{"formula": "LuSeF", "sg": "P4/nmm", "xc": "HSE06", "calculated direct gap Eg,dir [eV]": 1.964}
{"formula": "Y3NO3", "sg": "R-3m", "xc": "PBEsol", "θD from the mean sound velocity [K]": 426.9}
{"formula": "Pd2AuCu", "sg": "P4/mmm", "xc": "PBEsol", "ΔHf [eV per atom]": -0.1}
{"formula": "Pb2SrS3", "sg": "P-3m1", "case": "using the Ba2SrS3 cell parameters", "xc": "HSE06", "calculated direct gap Eg,dir [eV]": 1.986}
{"formula": "CsKHgO2", "sg": "I4mm", "xc": "SevenNet-l3i5+D3(BJ) (machine-learned potential)", "remark": "without LO-TO splitting", "highest-frequency Γ mode without LO–TO splitting [cm-1]": 604}
{"formula": "TbRu2B2", "sg": "I4/mmm", "case": "[110] axis strained by -1.5%, remaining dimensions unchanged", "xc": "PET-OMat-S (machine-learned potential)", "remark": "without LO-TO splitting", "highest-frequency Γ mode without LO–TO splitting [cm-1]": 578}
{"formula": "KTO", "sg": "Pm-3m", "case": "under +3.6% shear between [001] and [110]", "xc": "HSEsol", "lowest optical phonon frequency at Γ (imaginary shown as negative) [cm-1]": 58.03}
{"formula": "GaBP2", "sg": "P-4m2", "case": "8 GPa", "xc": "r2SCAN", "relative volume variation [%]": -5.818}
{"formula": "Ca2SeH2", "sg": "I4/mmm", "xc": "PBEsol", "hole eff. mass (directional harmonic avg.) [m_0]": 0.682, "Voigt–Reuss–Hill shear modulus [GPa]": 29.89, "polycrystalline Young's modulus (Hill) [GPa]": 75.28, "elastic constant C11 [GPa]": 130.1, "elastic constant C12 [GPa]": 12.63}
{"formula": "Rb2K2SeS", "sg": "Pmn21", "xc": "PBEsol", "lowest optical phonon frequency at Γ (imaginary shown as negative) [cm-1]": 45.61, "mean high-frequency relative permittivity": 3.705, "static refractive index n(0) averaged over directions": 1.925}
{"formula": "Zn6S2TeSe3", "sg": "P1", "case": "[001] axis strained by +1.5%, remaining dimensions unchanged", "xc": "r2SCAN", "remark": "without LO-TO splitting", "highest-frequency Γ mode without LO–TO splitting [cm-1]": 301}
{"formula": "hexagonal molybdenum phosphide", "case": "under +3% shear between [0001] and [11-20]", "xc": "r2SCAN", "electrical resistivity at 300 K [micro-ohm cm]": 11}